Relaxed structures from a DFT study of Ta on Si's site at the Si core of the Lomer edge dislocation in SiC (F-43m)

They can include metastable forms and reference structures, such as a clean host or a free molecule. Learned potentials proposed many of the starting structures, and made any amorphous part.

The defect in the dipole's cell (C280Si279Ta, charge +1), relaxed in r2SCAN:
560
Lattice="15.3561 -15.482 -1.5404 15.3562 15.482 1.5401 0 0 12.3218" pbc="T T T"
Si 15.302 -13.824 0
C 13.91 -12.653 0
C 16.957 -12.727 0
Si 15.74 -9.396 0
Si 18.815 -9.438 -0.002
Si 12.734 -9.319 0
Si 9.728 -9.207 0
C 14.273 -8.263 0
C 17.308 -8.302 0
C 20.419 -8.338 -0.006
C 8.187 -8.194 0
C 11.269 -8.206 0
Si 6.649 -5.162 0
Si 9.725 -5.162 0
Si 12.735 -5.073 0
Si 15.732 -4.99 0
Si 18.82 -4.945 -0.001
Si 21.966 -4.874 -0.001
Si 25.121 -4.875 -0.001
C 8.187 -4.175 0
C 5.178 -4.059 0
C 11.197 -4.058 0
C 14.166 -3.908 -0.001
C 17.216 -3.861 0
C 20.34 -3.79 0
C 26.747 -3.791 0
C 23.543 -3.691 0
Si 7.035 -1.042 -0.002
Si 9.339 -1.041 -0.002
Si 4.16 -0.689 -0.004
Si 12.214 -0.689 -0.004
Si 1.115 -0.588 0
Si 15.26 -0.588 -0.001
Si 18.36 -0.517 0
Si 28.727 -0.517 0
Si 21.552 -0.364 0
Si 25.535 -0.364 0
C 15.059 -14.909 1.541
Si 14.064 -11.565 1.541
Si 17.101 -11.634 1.54
C 18.73 -10.558 1.541
C 15.652 -10.488 1.541
C 12.672 -10.373 1.541
Si 8.187 -7.183 1.541
Si 11.271 -7.186 1.541
Si 14.285 -7.195 1.541
Si 17.321 -7.19 1.54
Si 20.429 -7.192 1.54
Si 23.543 -7.197 1.54
C 6.641 -6.175 1.541
C 9.733 -6.175 1.541
C 12.776 -6.117 1.541
C 15.786 -6.082 1.54
C 18.864 -6.072 1.54
C 21.987 -6.033 1.54
Si 8.187 -3.175 1.54
Si 5.248 -3.019 1.54
Si 11.125 -3.019 1.54
Si 14.047 -2.827 1.54
Si 17.1 -2.76 1.54
Si 20.258 -2.665 1.54
Si 26.829 -2.665 1.54
Si 23.543 -2.534 1.54
C 6.77 -2.047 1.54
C 9.604 -2.047 1.54
C 3.923 -1.764 1.539
C 12.451 -1.764 1.539
C 15.469 -1.674 1.54
C 18.562 -1.613 1.54
C 28.524 -1.613 1.54
C 21.773 -1.481 1.54
C 25.314 -1.48 1.54
Si 6.169 1.397 1.531
Si 10.205 1.397 1.531
Si 3.022 1.587 1.539
Si 13.352 1.587 1.539
Si 16.429 1.658 1.54
Si 19.444 1.757 1.54
Si 27.643 1.757 1.54
Si 22.256 2.085 1.54
Si 24.832 2.085 1.54
C 8.188 2.312 1.481
C 4.76 2.652 1.54
C 11.614 2.652 1.54
C 14.774 2.755 1.54
C 17.821 2.829 1.54
C 20.703 3.048 1.54
C 26.384 3.048 1.54
C 23.544 3.322 1.54
Si 6.599 5.979 1.52
Si 9.776 5.979 1.521
Si 12.916 6.043 1.538
Si 15.99 6.085 1.54
Si 18.997 6.163 1.54
Si 22.003 6.275 1.54
C 8.187 7.113 1.541
C 11.312 7.143 1.534
C 14.423 7.18 1.54
C 17.458 7.219 1.54
C 20.462 7.276 1.54
Si 18.996 10.409 1.54
Si 12.911 10.537 1.539
Si 15.998 10.492 1.54
C 14.515 11.621 1.54
C 17.565 11.573 1.54
Si 15.302 -13.824 3.081
C 13.91 -12.653 3.081
C 16.957 -12.726 3.081
Si 15.74 -9.396 3.081
Si 18.815 -9.438 3.083
Si 12.734 -9.319 3.081
Si 9.728 -9.207 3.081
C 14.273 -8.263 3.081
C 17.308 -8.302 3.081
C 20.419 -8.338 3.087
C 8.187 -8.194 3.081
C 11.269 -8.206 3.081
Si 6.649 -5.162 3.081
Si 9.725 -5.162 3.081
Si 12.735 -5.073 3.081
Si 15.732 -4.99 3.081
Si 18.82 -4.945 3.082
Si 21.966 -4.875 3.081
Si 25.121 -4.875 3.081
C 8.187 -4.174 3.081
C 5.178 -4.058 3.081
C 11.197 -4.057 3.081
C 14.166 -3.908 3.081
C 17.216 -3.861 3.081
C 20.34 -3.79 3.081
C 26.747 -3.791 3.081
C 23.543 -3.691 3.081
Si 7.035 -1.045 3.081
Si 9.339 -1.045 3.081
Si 4.155 -0.694 3.081
Si 12.219 -0.693 3.081
Si 1.112 -0.589 3.081
Si 15.262 -0.589 3.081
Si 18.361 -0.518 3.081
Si 28.726 -0.518 3.081
Si 21.552 -0.364 3.081
Si 25.535 -0.364 3.081
C 5.877 0.362 3.081
C 10.498 0.362 3.081
C 2.787 0.508 3.081
C 13.588 0.509 3.081
C 16.672 0.573 3.081
C 19.765 0.671 3.081
C 27.322 0.672 3.081
C 22.726 1.068 3.081
C 24.361 1.069 3.081
Ta 8.187 3.589 3.081
Si 4.848 3.757 3.081
Si 11.527 3.757 3.081
Si 14.63 3.848 3.081
Si 17.667 3.917 3.081
Si 20.612 4.1 3.081
Si 26.475 4.1 3.081
Si 23.544 4.287 3.081
C 6.494 4.838 3.081
C 9.881 4.838 3.081
C 13 4.924 3.081
C 16.079 4.993 3.081
C 19.059 5.109 3.081
C 22.015 5.27 3.081
C 25.073 5.27 3.081
Si 11.302 8.29 3.081
Si 14.41 8.291 3.081
Si 17.446 8.286 3.081
Si 20.46 8.295 3.081
C 9.743 9.449 3.081
C 12.867 9.41 3.081
C 15.944 9.4 3.081
C 18.954 9.365 3.081
Si 14.63 12.722 3.08
Si 17.683 12.654 3.08
C 16.261 13.808 3.08
C 15.06 -14.908 4.621
Si 14.069 -11.565 4.621
Si 17.115 -11.633 4.622
C 18.756 -10.56 4.62
C 15.661 -10.489 4.621
C 12.675 -10.374 4.621
Si 8.187 -7.183 4.621
Si 11.271 -7.186 4.621
Si 14.285 -7.196 4.621
Si 17.322 -7.19 4.622
Si 20.428 -7.192 4.627
Si 23.543 -7.198 4.625
C 6.641 -6.175 4.621
C 9.734 -6.175 4.621
C 12.777 -6.117 4.621
C 15.787 -6.082 4.621
C 18.864 -6.071 4.623
C 21.987 -6.033 4.622
Si 8.187 -3.175 4.622
Si 5.249 -3.019 4.622
Si 11.126 -3.019 4.622
Si 14.047 -2.827 4.622
Si 17.1 -2.76 4.622
Si 20.258 -2.665 4.621
Si 26.829 -2.665 4.621
Si 23.543 -2.534 4.621
C 6.77 -2.047 4.622
C 9.604 -2.047 4.622
C 3.923 -1.764 4.623
C 12.451 -1.764 4.623
C 15.469 -1.674 4.622
C 18.562 -1.613 4.621
C 28.524 -1.613 4.621
C 21.773 -1.48 4.621
C 25.314 -1.48 4.621
Si 6.169 1.397 4.631
Si 10.205 1.397 4.631
Si 3.022 1.587 4.623
Si 13.352 1.587 4.623
Si 16.429 1.658 4.621
Si 19.444 1.757 4.621
Si 27.643 1.757 4.621
Si 22.256 2.085 4.621
Si 24.832 2.086 4.621
C 4.76 2.652 4.622
C 11.614 2.652 4.622
C 14.774 2.755 4.621
C 17.821 2.829 4.621
C 20.703 3.048 4.621
C 26.384 3.049 4.621
C 23.544 3.322 4.621
Si 6.599 5.979 4.641
Si 9.776 5.979 4.641
Si 12.916 6.043 4.624
Si 15.99 6.085 4.621
Si 18.997 6.163 4.621
Si 22.003 6.275 4.621
C 8.187 7.113 4.62
C 11.312 7.144 4.627
C 14.423 7.18 4.622
C 17.458 7.219 4.621
C 20.462 7.276 4.621
Si 18.996 10.409 4.621
Si 12.911 10.537 4.622
Si 15.998 10.492 4.621
C 14.515 11.621 4.621
C 17.564 11.573 4.621
C 8.189 2.312 4.681
Si 15.307 -13.822 6.161
C 13.913 -12.653 6.161
C 16.964 -12.726 6.161
Si 15.744 -9.397 6.161
Si 18.824 -9.44 6.162
Si 12.735 -9.319 6.161
Si 9.728 -9.207 6.161
C 20.43 -8.351 6.161
C 14.275 -8.264 6.161
C 17.312 -8.304 6.161
C 8.187 -8.194 6.161
C 11.269 -8.206 6.161
Si 6.649 -5.162 6.162
Si 9.725 -5.162 6.162
Si 12.735 -5.073 6.162
Si 15.733 -4.99 6.162
Si 18.82 -4.945 6.163
Si 21.966 -4.875 6.162
Si 25.121 -4.875 6.162
C 8.187 -4.175 6.162
C 5.177 -4.058 6.162
C 11.197 -4.058 6.162
C 14.166 -3.908 6.162
C 17.216 -3.86 6.162
C 20.34 -3.79 6.162
C 26.747 -3.79 6.162
C 23.543 -3.691 6.162
Si 7.035 -1.042 6.163
Si 9.339 -1.041 6.163
Si 4.16 -0.689 6.166
Si 12.214 -0.689 6.166
Si 1.115 -0.588 6.162
Si 15.26 -0.588 6.162
Si 18.36 -0.517 6.162
Si 28.727 -0.517 6.161
Si 21.552 -0.364 6.161
Si 25.535 -0.364 6.161
C 5.877 0.364 6.171
C 10.498 0.363 6.171
C 2.789 0.51 6.163
C 13.586 0.51 6.163
C 16.67 0.574 6.162
C 19.764 0.672 6.161
C 27.323 0.672 6.161
C 22.726 1.069 6.161
C 24.361 1.069 6.161
Si 8.188 3.591 6.188
Si 4.895 3.761 6.165
Si 11.479 3.761 6.165
Si 14.616 3.849 6.162
Si 17.662 3.917 6.161
Si 20.611 4.1 6.161
Si 26.476 4.1 6.161
Si 23.544 4.287 6.161
C 6.592 4.786 6.16
C 9.783 4.786 6.16
C 12.975 4.922 6.161
C 16.07 4.993 6.161
C 19.056 5.108 6.161
C 22.014 5.27 6.161
C 25.073 5.27 6.161
Si 11.302 8.29 6.167
Si 14.409 8.291 6.163
Si 17.446 8.286 6.162
Si 20.46 8.295 6.161
C 9.743 9.449 6.162
C 12.867 9.411 6.163
C 15.944 9.4 6.162
C 18.954 9.364 6.161
Si 14.63 12.722 6.162
Si 17.683 12.654 6.162
C 16.261 13.808 6.162
C 15.063 -14.907 7.701
Si 14.07 -11.564 7.701
Si 17.118 -11.632 7.701
C 18.758 -10.56 7.701
C 15.662 -10.489 7.701
C 12.676 -10.374 7.701
Si 8.187 -7.183 7.702
Si 11.271 -7.187 7.701
Si 14.286 -7.196 7.701
Si 17.324 -7.192 7.701
Si 20.433 -7.199 7.701
Si 23.543 -7.201 7.701
C 6.641 -6.175 7.701
C 9.734 -6.175 7.701
C 12.777 -6.118 7.701
C 15.788 -6.083 7.701
C 18.867 -6.074 7.701
C 21.988 -6.034 7.701
Si 8.187 -3.175 7.702
Si 5.249 -3.019 7.702
Si 11.125 -3.019 7.702
Si 14.046 -2.826 7.703
Si 17.099 -2.759 7.702
Si 20.258 -2.665 7.702
Si 26.829 -2.665 7.702
Si 23.543 -2.534 7.701
C 6.77 -2.048 7.702
C 9.604 -2.048 7.702
C 3.924 -1.764 7.704
C 12.45 -1.764 7.704
C 15.467 -1.673 7.702
C 18.561 -1.613 7.702
C 28.525 -1.613 7.702
C 21.773 -1.48 7.701
C 25.314 -1.48 7.701
Si 6.221 1.432 7.704
Si 10.154 1.432 7.704
Si 3.038 1.594 7.702
Si 13.337 1.594 7.702
Si 16.424 1.66 7.702
Si 19.442 1.757 7.701
Si 27.645 1.758 7.701
Si 22.255 2.086 7.701
Si 24.832 2.086 7.701
C 8.187 2.41 7.708
C 4.775 2.655 7.702
C 11.6 2.655 7.702
C 14.766 2.756 7.702
C 17.818 2.829 7.702
C 20.702 3.048 7.701
C 26.385 3.048 7.701
C 23.544 3.322 7.701
Si 6.619 5.954 7.706
Si 9.756 5.954 7.706
Si 12.907 6.042 7.703
Si 15.987 6.085 7.702
Si 18.995 6.163 7.701
Si 22.003 6.275 7.701
C 8.187 7.113 7.702
C 11.301 7.131 7.702
C 14.418 7.178 7.701
C 17.456 7.218 7.701
C 20.461 7.275 7.701
Si 18.996 10.409 7.702
Si 12.911 10.537 7.703
Si 15.998 10.492 7.702
C 14.515 11.622 7.702
C 17.564 11.573 7.702
Si 15.307 -13.822 9.241
C 13.913 -12.653 9.242
C 16.964 -12.726 9.242
Si 15.744 -9.397 9.241
Si 18.824 -9.44 9.241
Si 12.735 -9.319 9.242
Si 9.728 -9.207 9.242
C 20.43 -8.351 9.241
C 14.275 -8.264 9.242
C 17.312 -8.304 9.242
C 8.187 -8.194 9.242
C 11.269 -8.207 9.242
Si 6.649 -5.162 9.242
Si 9.725 -5.162 9.242
Si 12.735 -5.073 9.242
Si 15.733 -4.99 9.241
Si 18.82 -4.945 9.24
Si 21.966 -4.875 9.241
Si 25.121 -4.875 9.24
C 8.187 -4.176 9.242
C 5.177 -4.059 9.242
C 11.197 -4.059 9.242
C 14.166 -3.909 9.241
C 17.215 -3.86 9.241
C 20.34 -3.79 9.241
C 26.747 -3.79 9.241
C 23.543 -3.691 9.241
Si 7.037 -1.04 9.242
Si 9.337 -1.04 9.242
Si 4.17 -0.682 9.242
Si 12.205 -0.682 9.242
Si 1.119 -0.586 9.242
Si 15.256 -0.586 9.242
Si 18.359 -0.516 9.242
Si 28.728 -0.516 9.242
Si 21.552 -0.364 9.242
Si 25.535 -0.364 9.242
C 5.894 0.375 9.242
C 10.481 0.375 9.242
C 2.795 0.513 9.242
C 13.58 0.513 9.242
C 16.667 0.574 9.242
C 19.763 0.672 9.242
C 27.324 0.672 9.242
C 22.725 1.069 9.242
C 24.362 1.069 9.242
Si 8.187 3.586 9.242
Si 4.902 3.763 9.242
Si 11.473 3.763 9.242
Si 14.613 3.85 9.242
Si 17.661 3.917 9.242
Si 20.61 4.1 9.242
Si 26.477 4.1 9.242
Si 23.544 4.287 9.242
C 6.595 4.785 9.242
C 9.78 4.785 9.242
C 12.973 4.922 9.242
C 16.069 4.992 9.242
C 19.055 5.108 9.242
C 22.014 5.27 9.242
C 25.073 5.27 9.242
Si 11.297 8.283 9.242
Si 14.407 8.29 9.242
Si 17.445 8.286 9.242
Si 20.459 8.295 9.242
C 9.743 9.448 9.242
C 12.864 9.408 9.242
C 15.943 9.399 9.242
C 18.953 9.364 9.242
Si 14.632 12.723 9.242
Si 17.685 12.656 9.243
C 16.263 13.809 9.242
C 15.06 -14.908 10.781
Si 14.069 -11.565 10.782
Si 17.115 -11.633 10.781
C 18.756 -10.56 10.782
C 15.661 -10.489 10.782
C 12.675 -10.374 10.782
Si 8.187 -7.183 10.782
Si 11.271 -7.187 10.782
Si 14.285 -7.196 10.782
Si 17.322 -7.191 10.781
Si 20.428 -7.192 10.776
Si 23.543 -7.198 10.778
C 6.641 -6.175 10.782
C 9.734 -6.175 10.782
C 12.777 -6.118 10.782
C 15.787 -6.082 10.781
C 18.864 -6.071 10.78
C 21.987 -6.033 10.781
Si 8.187 -3.175 10.781
Si 5.249 -3.019 10.781
Si 11.125 -3.019 10.781
Si 14.046 -2.826 10.781
Si 17.099 -2.76 10.781
Si 20.258 -2.665 10.781
Si 26.829 -2.665 10.781
Si 23.543 -2.534 10.781
C 6.77 -2.048 10.781
C 9.604 -2.048 10.781
C 3.924 -1.764 10.78
C 12.45 -1.764 10.779
C 15.468 -1.673 10.781
C 18.562 -1.613 10.782
C 28.525 -1.613 10.782
C 21.773 -1.48 10.782
C 25.314 -1.48 10.782
Si 6.221 1.432 10.779
Si 10.154 1.432 10.779
Si 3.037 1.594 10.781
Si 13.337 1.594 10.781
Si 16.424 1.66 10.782
Si 19.442 1.757 10.782
Si 27.645 1.758 10.782
Si 22.255 2.086 10.782
Si 24.832 2.086 10.782
C 8.187 2.41 10.775
C 4.775 2.655 10.782
C 11.6 2.655 10.782
C 14.766 2.756 10.782
C 17.818 2.829 10.782
C 20.702 3.048 10.782
C 26.385 3.048 10.782
C 23.544 3.322 10.782
Si 6.619 5.954 10.777
Si 9.756 5.954 10.777
Si 12.907 6.042 10.781
Si 15.987 6.085 10.782
Si 18.995 6.163 10.782
Si 22.003 6.275 10.782
C 8.187 7.113 10.782
C 11.301 7.131 10.782
C 14.418 7.177 10.782
C 17.456 7.218 10.782
C 20.461 7.275 10.782
Si 18.996 10.409 10.782
Si 12.911 10.537 10.781
Si 15.998 10.492 10.781
C 14.515 11.621 10.781
C 17.564 11.573 10.782
C 5.877 0.363 12.313
C 10.498 0.363 12.313
C 2.788 0.51 12.321
C 13.586 0.51 12.321
C 16.67 0.573 12.322
C 19.764 0.672 12.322
C 27.323 0.672 12.322
C 22.726 1.068 12.322
C 24.361 1.069 12.322
Si 8.187 3.591 12.295
Si 4.895 3.761 12.319
Si 11.479 3.761 12.319
Si 14.616 3.849 12.321
Si 17.662 3.917 12.322
Si 20.611 4.1 12.322
Si 26.476 4.1 12.322
Si 23.544 4.287 12.322
C 6.592 4.786 12.324
C 9.783 4.786 12.324
C 12.975 4.922 12.323
C 16.07 4.993 12.322
C 19.056 5.108 12.322
C 22.014 5.27 12.322
C 25.073 5.27 12.322
Si 11.302 8.29 12.316
Si 14.409 8.291 12.321
Si 17.446 8.286 12.322
Si 20.46 8.295 12.322
C 9.743 9.449 12.321
C 12.867 9.411 12.32
C 15.944 9.399 12.322
C 18.954 9.364 12.322
Si 14.631 12.722 12.322
Si 17.685 12.655 12.321
C 16.263 13.809 12.321
